{"formula": "pristine Si₀.₅Ge₀.₅(100) in the p(2×2) asymmetric-dimer configuration", "case": "one impact of a neutral 50 eV Ar atom, impact along the surface normal, aimed at 0.1 Å from the centre of the broadest gap between the top-lying atoms, b = 0.51 Å relative to Ge 2.9 Å below the top and b = 1.52 Å relative to Ge 4.3 Å below the top, slab at 0 K, at the peak of the force on the projectile", "xc": "RPBE on r²SCAN geometries", "remark": "not checked against measurements; one trajectory, not a mean", "potential energy V (zero for the slab at rest with the projectile far away) [eV]": 29.38}
{"formula": "bare (100)-oriented TiN surface", "case": "one impact of a neutral 35 eV Ar atom, θ_in = 0°, aimed 0.1 Å from the topmost atom, here N, along a line 0.10 Å from N in the top level and 0.10 Å from Ti 2.2 Å below the top level, surface at 0 K, at peak projectile force", "xc": "DFT (r2SCAN)", "remark": "not checked against measurements; one trajectory, not a mean", "potential energy V (zero for the slab at rest with the projectile far away) [eV]": 17.77}
{"formula": "α-cristobalite SiO2(101) with 4.9 Cl per nm²", "case": "one impact of a neutral 25 eV Ar atom, incident along the normal, aimed at a point 0.1 Å from the highest Si atom, on a line that passes 0.79 Å from Cl 1.9 Å above the top and 0.10 Å from Si at the top, slab at 0 K, at the moment of the greatest force on the projectile", "xc": "DFT (r2SCAN)", "remark": "not checked against measurements; one trajectory, not a mean", "potential energy V (zero for the slab at rest with the projectile far away) [eV]": 10.70}
{"formula": "Mo(110), with half a layer of O in threefold hollows (2×1)", "case": "one impact of a neutral 15 eV Ar atom, incident along the normal, aimed at a point 0.1 Å from the middle of the widest gap between the top atoms, on a line that passes 1.57 Å from Mo 0.1 Å below the top and 1.60 Å from Mo 0.1 Å below the top, slab at 0 K, at the moment of the greatest force on the projectile", "xc": "RPBE on r²SCAN geometries", "remark": "not checked against measurements; one trajectory, not a mean", "potential energy V (zero for the slab at rest with the projectile far away) [eV]": 11.15}
{"formula": "monolayer of MoS2", "case": "one impact of a neutral 25 eV F atom, incident along the normal, aimed at a point 0.1 Å from the highest Mo atom, on a line that passes 1.77 Å from S at the top and 1.80 Å from S at the top, slab at 0 K, at the moment of the greatest force on the projectile", "xc": "PBEsol on r²SCAN geometries", "remark": "not checked against measurements; one trajectory, not a mean", "potential energy V (zero for the slab at rest with the projectile far away) [eV]": 18.33}
{"formula": "Si(111), with one H on each top Si atom, after 5.2 exchanges per nm² of H for F", "case": "one impact of a neutral 25 eV Ar atom, incident along the normal, on a line that passes 1.28 Å from F 1.6 Å above the top and 1.25 Å from Si 0.1 Å below the top, slab at 0 K, at the moment of the greatest force on the projectile", "xc": "PBEsol on r²SCAN geometries", "remark": "not checked against measurements; one trajectory, not a mean", "potential energy V (zero for the slab at rest with the projectile far away) [eV]": 4.35}
{"formula": "rearranged form of amorphous Si3N4 with NH2 and NH", "case": "one impact of a neutral 5 eV Cl atom, incident along the normal, aimed at a point 0.1 Å from the highest Si atom, on a line that passes 0.60 Å from H 0.7 Å above the top and 0.66 Å from N at the top, slab at 0 K, at the moment of the greatest force on the projectile", "xc": "r²SCAN+rVV10 on r²SCAN geometries", "remark": "not checked against measurements; one trajectory, not a mean; a learned potential made the glass", "potential energy V (zero for the slab at rest with the projectile far away) [eV]": 2.65}
{"formula": "bare amorphous Al2O3", "case": "one impact of a neutral 50 eV Ar atom, incident along the normal, on a line that passes 0.83 Å from O 1.5 Å below the top and 1.21 Å from Al 1.9 Å below the top, slab at 0 K, at the moment of the greatest force on the projectile", "xc": "r²SCAN+rVV10 on r²SCAN geometries", "remark": "not checked against measurements; one trajectory, not a mean; a learned potential made the glass", "potential energy V (zero for the slab at rest with the projectile far away) [eV]": 15.13}
{"formula": "bare amorphous InGaZnO₄", "case": "one impact of a neutral 15 eV Ar atom, perpendicular incidence, impact site 0.1 Å from the centre of the largest hollow among the top atoms, path missing O (1.8 Å below the top) by 1.13 Å and Zn (2.4 Å below the top) by 1.83 Å, slab temperature 0 K, at the time of peak projectile force", "xc": "RPBE on r²SCAN geometries", "remark": "not checked against measurements; one trajectory, not a mean; a learned potential made the glass", "potential energy V (zero for the slab at rest with the projectile far away) [eV]": 4.06}
{"formula": "fluorinated monoclinic HfO₂(1̄11) at a coverage of 18.3 F nm⁻²", "case": "one impact of a neutral 25 eV Ar atom, incident at 55° from the normal, on a line that passes 1.85 Å from F 1.2 Å above the top and 0.91 Å from F 0.9 Å above the top, slab at 0 K, at the moment of the greatest force on the projectile", "xc": "DFT (r2SCAN)", "remark": "not checked against measurements; one trajectory, not a mean", "potential energy V (zero for the slab at rest with the projectile far away) [eV]": 11.24}
{"formula": "monolayer WSe₂", "case": "one impact of a neutral 25 eV H atom, incident along the normal, aimed at a point 0.1 Å from the highest W atom, on a line that passes 1.84 Å from Se at the top and 1.87 Å from Se at the top, slab at 0 K, at the moment of the greatest force on the projectile", "xc": "r²SCAN+rVV10 on r²SCAN geometries", "remark": "not checked against measurements; one trajectory, not a mean", "potential energy V (zero for the slab at rest with the projectile far away) [eV]": 24.65}